- Si diffusion along the Σ13 (431)[-111] symmetric tilt grain boundary in bcc W: RPBE (remark: the same calculation in r2SCAN missed its lab check) energy of substitutional Si relative to the lowest-energy Si configuration there 0.00 eV, energy of substitutional Si paired with an W-site vacancy, relative to the lowest-energy Si state there 1.58 eV, energy of interstitial or interstitialcy Si above the most favourable Si configuration there 0.64 eV